Calculated properties

At the PBEsol at r²SCAN's lattice level, a pair made of a lithium-on-aluminum substitution and a hydrogen interstitial in wurtzite AlN in P63mc (charge state +1, Cs symmetry) (remark: the ground state's spin is unsure) shows a H–N bond length at the defect of 1.027 Å, a H···A distance (A = nearest acceptor faced by the defect H, here N) of 2.565 Å and a Li–H bond length at the defect of 1.899 Å.